compound & space group & system & method & remark & axial ⁹¹Zr hyperfine coupling b (A∥ = a + 2b) [MHz] \\
\hline
hafnium zirconate (HfZrO4) & Pc & defect pair of a substitutional aluminum impurity at the zirconium site and a substitutional titanium impurity at the hafnium site (Al_Zr–Ti_Hf), polar orthorhombic phase, Hf and Zr in alternate (001) planes, charge 0, spin 1/2, about C1 symmetry, nucleus: Zr with 7 O at 2.03 to 2.46 Å, 2.46 Å from the atom with the most spin & PBEsol on HSE06 geometries & a lower, rearranged state exists; the isotropic part lacks core polarization & -0.27 \\
baddeleyite (zirconium oxide) & - & substitutional lithium impurity at the zirconium site (Li_Zr), charge -2, spin 1/2, about C1 symmetry, nucleus: Zr with 7 O at 2.03 to 2.25 Å, 2.17 Å from the atom with the most spin & DD-PBE0 on HSE06 geometries & this charge is never the stable one; the isotropic part lacks core polarization & 0.69 \\